First-principles data

- Bi2CuO4 (I4cm), (100) surface, ending in half a plane of Cu over O, from the bulk band edges: r²SCAN ionisation energy 5.07 eV
- ordered In0.75Ga0.25P (210) surface (P-43m, cubic), half a layer of InGa termination above P, from the bulk band edges: r²SCAN ionisation energy 5.19 eV
- CsGaTe2 (110) surface (C2/c, monoclinic), 2 Te termination above Ga, from the bulk band edges: HSE ionisation energy 4.95 eV
- zircon-type GdVO4 (110) surface, 2 O termination above GdV, from the bulk band edges: r²SCAN ionisation energy 8.05 eV
- KBe2B3O7 (001) surface (C2/c, monoclinic), O termination above Be, from the bulk band edges: r²SCAN ionisation energy 7.09 eV
- laurionite-type Ba(OH)I (101) surface, I termination above H, from the bulk band edges: r²SCAN+rVV10 ionisation energy 6.17 eV
- ZnSO4 (112) surface (Cmcm, orthorhombic), O termination above O and O, from the bulk band edges: HSE ionisation energy 9.15 eV
- Cu2Al2SeS3 (001) surface (C2, monoclinic), S termination above Al, from the bulk band edges: r²SCAN ionisation energy 5.72 eV
- Ag2Sn3Se4 (001) surface (C2/m, monoclinic), Ag termination above Se, from the bulk band edges: r²SCAN+rVV10 ionisation energy 5.06 eV
- Y2Mo4O15 (P21/c), (011) surface, ending in O over 2 O, from the bulk band edges: HSE ionisation energy 8.91 eV
- Li3LaAs2 (01-11) surface (P-3m1, trigonal), half a layer of Li termination above Li and As, from the bulk band edges: HSE ionisation energy 3.55 eV
- Ba2FeGe2O7 (P-421m), (110) surface, ending in Ba over 2 O, from the bulk band edges: HSE ionisation energy 3.21 eV
- Sr6Se5S (C2/m), (10-1) surface, ending in Sr6Se5S over Sr6Se5S, from the bulk band edges: r²SCAN+rVV10 ionisation energy 4.79 eV
- VFe4AlSi2 (10-11) surface (R-3m, rhombohedral), half a layer of Al termination above Fe, from the bulk band edges: r²SCAN ionisation energy 4.26 eV
- ordered Mg0.25Zn0.75O (100) surface (Pmn21, orthorhombic), MgZnO2 termination above Zn2O2, from the bulk band edges: r²SCAN ionisation energy 5.77 eV
- MgCdGe2As4 (101) surface (I-4, tetragonal), half a layer of As termination above Mg, from the bulk band edges: r²SCAN+rVV10 ionisation energy 4.71 eV